DFT results

Compound	Symmetry	Case	Functional	Remark	Result
ordered GaAs0.4Sb0.6	#160	+3% uniaxial strain along [0001]	DFT-PBE	-	mean transverse strain -0.495 %
In2GaAlS6	R3	-	MACE-MPA-0 (machine-learned potential)	without LO-TO splitting	top optical phonon 328 cm-1